Calculated properties

Compound & Space group & Theory & Result \\
\hline
In$_2$HfSe$_3$ & No. 11 & r²SCAN+rVV10 shifted to the HSE06 gap & refractive index at 589 nm (at 37° from a) 3.87; refractive index at 589 nm (along b) 4.40; refractive index at 589 nm (at 47° from c) 4.80 \\
Cs$_3$RbTl$_2$H$_6$ & No. 164 & r²SCAN+rVV10 shifted to the HSE06 gap & refractive index at 589 nm (across c) 2.28; refractive index at 589 nm (along c) 2.23 \\
GdPtSbO$_6$ & No. 149 & r²SCAN shifted to the HSE06 gap & refractive index at 589 nm (across c) 2.19; refractive index at 589 nm (along c) 2.06 \\
C$_{12}$H$_{18}$N$_4$O & No. 2 & r²SCAN+rVV10 shifted to the HSE06 gap & refractive index at 589 nm (at 50° from a) 1.64; refractive index at 589 nm (at 24° from c) 1.67; refractive index at 589 nm (at 10° from b) 1.80 \\
K$_3$Na(BO$_3$)$_2$ & No. 164 & r²SCAN shifted to the HSE06 gap & refractive index at 589 nm (across c) 4.04; refractive index at 589 nm (along c) 1.54 \\
Rb$_8$O$_3$F$_2$ & No. 12 & r²SCAN+rVV10 shifted to the HSE06 gap & refractive index at 589 nm (at 47° from c) 1.82; refractive index at 589 nm (at 27° from a) 1.89; refractive index at 589 nm (along b) 2.00 \\
La4Ga6O15 & Ima2 & r²SCAN shifted to the HSE06 gap & refractive index at 589 nm (along a) 1.91; refractive index at 589 nm (along b) 1.93; refractive index at 589 nm (along c) 1.95 \\
CsGaI$_4$ & No. 82 & r²SCAN+rVV10 shifted to the HSE06 gap & refractive index at 589 nm (across c) 2.07; refractive index at 589 nm (along c) 2.04 \\
LaGaO$_3$ & No. 74 & r²SCAN shifted to the HSE06 gap & refractive index at 589 nm (along a) 2.09; refractive index at 589 nm (along b) 2.09; refractive index at 589 nm (along c) 2.13 \\
orthorhombic CeLi$_{2}$Se$_{2}$S & Cmmm & r²SCAN shifted to the HSE06 gap & refractive index at 589 nm (along a) 2.34; refractive index at 589 nm (along b) 3.48; refractive index at 589 nm (along c) 3.48 \\
Ag$_2$Bi$_2$Al$_2$S$_3$Cl$_8$ & No. 190 & r²SCAN shifted to the HSE06 gap + spin-orbit coupling & refractive index at 589 nm (across c) 2.48; refractive index at 589 nm (along c) 2.14 \\
VBO3 & P21/m & r²SCAN+U shifted to the HSE06 gap & refractive index at 589 nm (at 52° from a) 1.92; refractive index at 589 nm (along b) 2.05; refractive index at 589 nm (at 33° from c) 2.14 \\
KNa$_4$GeAs$_3$ & No. 62 & r²SCAN+rVV10 shifted to the HSE06 gap & refractive index at 589 nm (along a) 3.49; refractive index at 589 nm (along b) 2.49; refractive index at 589 nm (along c) 3.76 \\
Tl$_6$SBr$_4$ & No. 128 & r²SCAN+rVV10 shifted to the HSE06 gap & refractive index at 589 nm (across c) 2.74; refractive index at 589 nm (along c) 3.05 \\
Ba4BiAsI2 & P2/m & r²SCAN+rVV10 shifted to the HSE06 gap & refractive index at 589 nm (along b) 2.79; refractive index at 589 nm (along c) 2.83; refractive index at 589 nm (perpendicular to the bc plane) 2.88 \\
Na$_3$Bi$_2$MnS$_6$ & No. 12 & r²SCAN shifted to the HSE06 gap & refractive index at 589 nm (at 30° from c) 2.78; refractive index at 589 nm (along b) 3.10; refractive index at 589 nm (at 11° from a) 3.37 \\
Cs2KCd2Br7 & I4/mmm & r²SCAN+rVV10 shifted to the HSE06 gap & refractive index at 589 nm (across c) 1.88; refractive index at 589 nm (along c) 1.89 \\
Y$_3$CrSe$_6$ & No. 58 & r²SCAN shifted to the HSE06 gap & refractive index at 589 nm (along a) 3.36; refractive index at 589 nm (along b) 3.49; refractive index at 589 nm (along c) 3.53 \\
KTlCuBr$_6$ & No. 1 & r²SCAN+rVV10 shifted to the HSE06 gap & refractive index at 589 nm (at 40° from c) 1.96; refractive index at 589 nm (at 50° from c) 2.19; refractive index at 589 nm (at 33° from b) 2.31 \\
Sr$_6$YGa(BO$_3$)$_6$ & No. 148 & r²SCAN shifted to the HSE06 gap & refractive index at 589 nm (across c) 1.73; refractive index at 589 nm (along c) 1.74 \\
K$_3$Er$_2$ScSe$_6$ & No. 12 & r²SCAN+rVV10 shifted to the HSE06 gap & refractive index at 589 nm (perpendicular to the ab plane) 2.34; refractive index at 589 nm (along b) 2.53; refractive index at 589 nm (along a) 2.53 \\
CrGe2F6 & C2/c & r²SCAN+U+rVV10 shifted to the HSE06 gap & refractive index at 589 nm (along b) 1.68; refractive index at 589 nm (at 14° from c) 1.69; refractive index at 589 nm (at 32° from a) 1.73 \\
CsZr$_2$(AsO$_4$)$_3$ & No. 167 & r²SCAN shifted to the HSE06 gap & refractive index at 589 nm (across c) 1.73; refractive index at 589 nm (along c) 1.77 \\
Zr5Ti7O24 & Pc & r²SCAN shifted to the HSE06 gap & refractive index at 589 nm (along a) 2.25; refractive index at 589 nm (perpendicular to the ab plane) 2.34; refractive index at 589 nm (along b) 2.41 \\
Mn5SnO8 & P1 & r²SCAN+U shifted to the HSE06 gap & refractive index at 589 nm (at 19° from c) 1.63; refractive index at 589 nm (nearly perpendicular to the ac plane) 2.08; refractive index at 589 nm (at 4° from a) 2.48 \\
C4H7Al3FN2O12P3 & P-1 & r²SCAN+rVV10 shifted to the HSE06 gap & refractive index at 589 nm (at 42° from b) 1.48; refractive index at 589 nm (at 19° from a) 1.56; refractive index at 589 nm (at 38° from c) 1.58 \\
Ca$_2$SnO$_4$ & No. 74 & r²SCAN shifted to the HSE06 gap & refractive index at 589 nm (along a) 1.86; refractive index at 589 nm (along b) 1.81; refractive index at 589 nm (along c) 1.85 \\
Cu2NpBr6 & P21/c & r²SCAN+rVV10 shifted to the HSE06 gap & refractive index at 589 nm (along b) 2.14; refractive index at 589 nm (at 8° from c) 2.14; refractive index at 589 nm (nearly perpendicular to the bc plane) 2.55 \\
C$_5$H$_{11}$NO$_2$ & No. 62 & r²SCAN+rVV10 shifted to the HSE06 gap & refractive index at 589 nm (along a) 1.64; refractive index at 589 nm (along b) 1.55; refractive index at 589 nm (along c) 1.62 \\
Tl$_2$ThCl$_6$ & No. 14 & r²SCAN shifted to the HSE06 gap + spin-orbit coupling & refractive index at 589 nm (at 26° from a) 1.93; refractive index at 589 nm (along b) 1.94; refractive index at 589 nm (at 59° from c) 1.94 \\
SrMgP$_3$O$_2$N$_5$ & No. 14 & r²SCAN shifted to the HSE06 gap & refractive index at 589 nm (along b) 1.88; refractive index at 589 nm (at 12° from c) 1.89; refractive index at 589 nm (at 16° from a) 1.91 \\
CaFeO2Br & C2/m & r²SCAN+U shifted to the HSE06 gap & refractive index at 589 nm (nearly perpendicular to the ab plane) 1.92; refractive index at 589 nm (at 42° from b) 2.03; refractive index at 589 nm (at 42° from a) 2.04 \\